Simulation summary

rev-vdW-DF2//r2SCAN+rVV10 predicts that the etch step (*Cl)(*SH)2ZnCl → the surface without it + ZnCl2(g) (ZnCl2 leaving; once the site has reacted with 2 HCl) on clean zb ZnS(110) slab (lateral cell area of 1.22 nm²) (remark: not checked against measurements) has a ΔE_rxn (to separated products) of 0.95 eV.

harmonic transition-state theory on optB88-vdW//rev-vdW-DF2 gives the reaction NH3* + O* → NH2* + OH* on Ir(111) precovered with 6.8 CN per nm² (simulation cell of 1.03 nm² in the surface plane) (remark: the same calculation in rev-vdW-DF2 missed its lab check on clean surfaces' barriers; the layer rearranges into a higher form than its reference, and a lower one may exist; the search may have missed a lower arrangement of the layer) a lg(kf/s⁻¹) at 200 °C, site-normalised, unit coverages of -1.6, a lg(kf/s⁻¹) at 300 °C, site-normalised, unit coverages of 1.1, a lg(kf/s⁻¹) at 400 °C, site-normalised, unit coverages of 3.0 and a log10 kb (s⁻¹ per site, unit coverages) at 300 °C of 9.5.

RPBE//rev-vdW-DF2 predicts that Ni(Me-amd)2 adsorbed on Ni/Si-terminated NiSi(111) precovered with 2.6 N(CH3)2 per nm² (1.54 nm² cell, Me-amd: N,N'-dimethylacetamidinate) (remark: the same calculation in rev-vdW-DF2 missed its lab check on clean surfaces; the surface itself rearranges; a bond is so stretched that an adsorbate may be little more than its pieces; the layer rearranges into a higher form than its reference, and a lower one may exist) has an E_ads (negative if bound) of 0.83 eV and a change in E_ads with respect to the pristine surface (positive = less strongly bound) of 3.18 eV.

transition-state theory on PBEsol with r2SCAN+rVV10's prefactor gives a Mg adatom on W(110) (remark: the same calculation in r2SCAN+rVV10 missed its lab check on barriers) a jump rate per path along the easiest diffusion direction at 25 °C of 2.8e+08 s⁻¹, a jump rate per path along the easiest diffusion direction at 100 °C of 1.8e+09 s⁻¹, a jump rate per path along the easiest diffusion direction at 250 °C of 1.6e+10 s⁻¹ and a jump rate per path along the easiest diffusion direction at 400 °C of 5.1e+10 s⁻¹.

HSE06 ΔSCF gives an added N atom (bonded to 1 O at 1.49 Å, 1 Zr at 2.02 Å and 1 Hf at 2.14 Å; 0.6 Å into the orthorhombic Hf0.5Zr0.5O2 from the interface) at an O vacancy with added N (charge +1; 0.6 Å into the orthorhombic Hf0.5Zr0.5O2 from the interface) in a stack of orthorhombic Hf0.5Zr0.5O2(100) slab supported on non-crystalline SiO2 (remark: atoms' shifts narrowly missed their lab check; one small model of the interface; the alloy is an ordered stand-in; includes a wider rearrangement of the stack) a core-level N 1s binding energy (from the valence band maximum of orthorhombic Hf0.5Zr0.5O2, calibrated to one measured line) of 394.87 eV.

ωB97X-D3(BJ) predicts that the gas-phase formation of Hf(CH3O)3Cl and SiH2ClOCH3 from Hf(CH3O)4 and SiH2Cl2 via ligand exchange has a molar entropy of the transition structure for elementary step 2 of 2 on the singlet PES relative to the separated reactants (298 K, 1 bar) of -187.8 J/(mol K) and a zero-point correction to the barrier measured from the separated reactants for step 2 of 2 on the singlet pathway of 8.6 kJ/mol.

HSE06 gives Ge on P's site in zinc-blende InP (F-43m) (charge 0, spin 1/2, about C1 symmetry, nucleus: In with 3 P at 2.56 to 2.58 Å and 1 Ge at 2.58 Å, 2.58 Å from the atom with the most spin) (remark: sensitive to the k-mesh; the isotropic part lacks core polarization) a ¹¹⁵In isotropic hyperfine constant of -84.3 MHz and an anisotropic ¹¹⁵In hyperfine interaction constant b (A∥ = a + 2b) of 3.21 MHz.

RPBE on rescaled r2SCAN geometries predicts that a free-standing 3.11 nm thick (110) film of CuAl2 (I4/mcm) (29 atomic layers, both faces Al-terminated and cut 1.35 Å above the next Al layer, with 4.9 N atoms/nm² adsorbed in an ordered layer on the top face) (remark: not checked against measurements) has a nitrogen adsorption energy ΔE_ads per adatom (referenced to ½ N2, negative if favorable, without zero-point correction) of -0.52 eV.